Task: estimate the result of a mean-field microkinetic model on r²SCAN+rVV10//rev-vdW-DF2 (worse than guessing on published processes) for two-step molybdenum thermal ALD on a Mo(110) substrate with a MoO2Cl2–AlH3(N(CH3)3) pulse sequence (doses: 10 Pa for 2 s then 100 Pa for 10 s, with 5 s purges) (remark: this model missed its lab check; saturation is unsure, as dense layers rebuild the surface; the cycles deposit an excess of the co-reactant's metal, with solid Al2O3 favoured; the co-reactant alone keeps depositing its own metal; not yet steady).
Answer: net per-cycle Mo growth at 300 °C 0.00 atoms/nm²